{"formula": "amorphous InGaZnO₄", "case": "In atom (bonded to 5 O at 2.03 to 2.24 Å), melt-quench model no. 3, without defects", "xc": "HSE06 on r2SCAN geometries", "remark": "such values missed their lab check, which had only other elements; a learned potential made the glass", "nuclear quadrupole interaction constant C_Q(¹¹⁵In) [MHz]": -298}